At the r2SCAN with HSE06 band edges level, Au on Y's site in YAl3N4 [Cm] (an ordered alloy) (remark: spin-orbit coupling matters here, and is left out; less sure for a partly filled d or f shell; the carriers may be the host's own; a charge may not be stable; the host's gap may be too narrow) shows a transition level above valence band (+2/+1) of 0.97 eV and a transition level below conduction band (+2/+1) of 2.74 eV.
At the hybrid DFT (HSE06) level, Sn_{Hf}-Hᵢ in monoclinic HfO₂ [P2₁/c, monoclinic] (M_tot = 0 μ_B at q = -1, M_tot = 1 μ_B at q = -2, metastable state at q = -1) (remark: one charge is never the lowest (negative U); the pair isn't bound at some charges) shows a transition level above valence band (-1/-2) of 4.91 eV and a transition level below conduction band (-1/-2) of 0.81 eV.